Simulation summary

- SnPb2O4 (space group P1): r2SCAN+rVV10 longest Pb–X distance (X = first-shell neighbor) 2.255 Å